First-principles data

[r²SCAN] amorphous InGaZnO4 (cooled at 3 K/ps), Zn atom (with a share of the trapped electrons; neighbours O at 1.95, 1.95 and 2.04 Å; nearest metal Zn at 2.51 Å; 1.44 Å from the defect) at an O vacancy (charge 0; the missing O was bonded to 1 In, 1 Ga and 2 Zn; nearest metals Zn at 1.4 Å, Zn at 1.7 Å, In at 2.3 Å, Ga at 2.7 Å and Ga at 3.1 Å) (remark: a learned potential made the glass; includes a lasting rearrangement of the glass): gain of s electrons in the atom's sphere (relative to the same atom without the defect) = 0.08